First-principles data

At the DFT-r2SCAN level, La3TeS2 (I4/mmm) shows a density of 5.885 g/cm³, a mean distance to the nearest neighbour of 2.951 Å, a lattice constant a of 4.339 Å, a lattice constant c of 18.24 Å, a mean distance from Te to its 6 nearest neighbours of 3.111 Å and a mean distance from S to its 6 nearest neighbours of 3.036 Å.